r2SCAN with half a core hole gives an O atom (neighbours Zn at 2.02 Å (which has 3 O), Zn at 2.03 Å (4 O), In at 2.16 Å (6 O), In at 2.17 Å (6 O); 2.52 Å from the defect) at an O vacancy (charge 0; the missing O was bonded to 1 Ga and 2 Zn; nearest metals Ga at 1.5 Å, Zn at 1.5 Å, Zn at 2.2 Å, Ga at 3.2 Å and Ga at 3.6 Å) in InGaZnO4 in the amorphous phase (remark: such values missed their lab check; a learned potential made the glass) an O K-edge XANES onset shift (same atom, with defect minus without) of 0.06 eV and an O K-edge absorption centroid shift relative to the same atom without the defect of -0.29 eV.